Computed values

Compound & Case & Method & Remark & Mean carbon-tungsten bond length to the surface [Å] & Mean nitrogen-tungsten bond length to the surface [Å] & Mean Q$_{Bader}$ of a molecule's largest adsorbed fragment [e] & μ$_{cell}$(inhibited) − μ$_{cell}$(uninhibited), positive for the positive end outward [e Å] \\
\hline
W (110), bare & inhibitor layer of 1,2,4-triazole (bound by triazole → C2H3N3*), 0.7 molecules per nm² in a 1.48 nm² surface cell & r2SCAN+rVV10 & sensitive to the site & 2.39 & 2.15 & -2.26 & 0.50 \\